First-principles data

threefold-coordinated Si atom bonded to two Si and one O, close to the interface of HfO2/SiO2 on Si(001), 0.5 Å into the Si from interface 4, the lower (001) face of Si against SiO2, total charge 0, reaction: Si-H + H2S → Si-SH + H2 by HISS (remark: one path at one site in one model; not checked against measurements) -> energy of the initial state relative to the neutral passivated site alone and H2S in the gas -0.37 eV, energy of the transition state relative to the neutral passivated site alone and H2S in the gas 1.42 eV
gaseous Zr(NMe2)2(OH), name: bis(dimethylamido)(hydroxo)zirconium by B2GP-PLYP-D3(BJ)//ωB97X-D3(BJ) (remark: not checked against measurements) -> vertical ionization energy 5.52 eV, adiabatic ionization energy 5.43 eV, vertical electron affinity 0.15 eV, adiabatic electron affinity 0.23 eV, anion vertical detachment energy 0.44 eV
a-InGaO (In:Ga = 1:1), O atom (bonded to 1 In and 2 Ga at 1.82 to 2.18 Å), defect-free, quenched sample 3 by DFT-r2SCAN (remark: such values missed their lab check; a learned potential made the glass) -> quadrupole coupling C_Q of ¹⁷O 4.61 MHz, field-gradient asymmetry η 0.51
clean GaN(10-10) surface, neutral P atom on N's site, 1.32 nm² cell by r2SCAN+rVV10 -> Bader charge of the P atom (in the top atomic layer) -0.88 e, Bader charge of the P atom (in the second atomic layer) -0.99 e, Bader charge of the P atom (in the third atomic layer) -1.14 e, Bader charge of the P atom (in the fourth atomic layer) -1.10 e, Bader charge of the P atom (in the sixth atomic layer) -1.11 e
non-crystalline InGaZnO4 formed by cooling at 270 kelvin per picosecond, Zn atom (neighbours O at 1.97, 1.99, 2.08, 2.11 and 2.27 Å; H at 1.83 Å; nearest metal Zn at 3.12 Å; 1.83 Å from the defect) at interstitial H (charge 0; as H on metal; nearest metals Zn at 1.8 Å, Ga at 2.0 Å, Zn at 2.7 Å, In at 3.1 Å and Ga at 3.1 Å) by LAK on r2SCAN geometries (remark: a learned potential made the glass; the structure isn't a minimum in HSE06; this form is never the stable one in HSE06) -> net s spin on the atom (in its PAW sphere) -0.012 electrons, net p spin on the atom (in its PAW sphere) -0.001 electrons, net d spin on the atom (in its PAW sphere) 0.066 electrons
gas-phase reaction Mo(NtBu)2(StBu)2 + H2 → Mo(NtBu)2H(StBu) + tBuSH by PBE0-D3(BJ) -> magnitude of the transition state's imaginary frequency 688 cm-1, H-H distance in the transition state (breaking bond) 1.012 Å, Mo-S distance in the transition state (breaking bond) 2.662 Å, S-H distance in the transition state (forming bond) 1.655 Å, Mo-H distance in the transition state (forming bond) 1.842 Å
aqueous cleavage of the Sb-O bond of Sb(OH)2-OSb(OH)2 (a cluster model of the native oxide of a III-V compound of Sb) by water, 3 further explicit waters, in pure water, associative path by ωB97M-V/C-PCM//B3LYP-D4 (remark: this method missed its lab check) -> Gibbs energy of the reactant complex relative to the separated reactants (25 °C) 19.1 kJ/mol, Gibbs energy of the first transition state relative to the separated reactants (Sb-O forms, 25 °C) 23.1 kJ/mol, Gibbs energy of the first intermediate relative to the separated reactants (adduct, 25 °C) 12.0 kJ/mol, Gibbs energy of the second intermediate relative to the separated reactants (adduct, 25 °C) 60.8 kJ/mol, Gibbs energy of the third transition state relative to the separated reactants (2 H transfers, 25 °C) 73.0 kJ/mol, Gibbs energy of the third intermediate relative to the separated reactants (adduct, 25 °C) 22.2 kJ/mol
intermediate that forms as HF cleaves the Si–N bond of an aqueous Si(NH2)3-N(CH3)2 cluster representing SiCN, 3 further explicit waters, etchant at 1 mol/L, associative path; at this point: adduct by ωB97M-V/SMD//B3LYP-D4 -> Si-N Wiberg bond order (bond to the leaving group) 0.36, intrinsic atomic orbital charge on the central Si 1.76 e, intrinsic atomic orbital charge on the leaving N -0.48 e, Si-F Wiberg bond order (new bond) 0.49
diamond cubic Si, Al_Si-Zn_Si, charge 0, spin 1/2, about Cs symmetry, nucleus: Si with 1 Zn at 2.32 Å and 3 Si at 2.33 to 2.36 Å, 4.06 Å from the atom with the most spin by DD-PBE0 on HSE06 geometries (remark: the cell is far too small for this state) -> net spin on the atom (in its Voronoi cell) 0.004 electrons
gaseous Ru(acac)2⁺, quartet, cation of: bis(acetylacetonato)ruthenium by ωB97X-D3(BJ) -> zero-point energy 6.198 eV
CH3N(CH3)CH2CHCH2 on Ni/Si-terminated NiSi(111) by rev-vdW-DF2 -> zero-point energy change on adsorption 0.1 eV, net Bader charge on the adsorbate -1.18 e, work function change on adsorption (one adsorbate per 1.16 nm²) -1.22 eV, highest harmonic wavenumber of the adsorbate 3042 cm-1
tetragonal MoSi2 in I4/mmm, tetragonal, Hf_Mo defect by DFT-r2SCAN (remark: not checked against measurements) -> formation energy relative to that of Hf's most stable site (extreme Mo-rich limit, where a native defect costs no energy) 3.16 eV, formation energy relative to that of Hf's most stable site (extreme Si-rich limit, where a native defect costs no energy) 0.00 eV, formation energy relative to that of Hf's most stable site (chemical potentials midway between their two extremes) 0.00 eV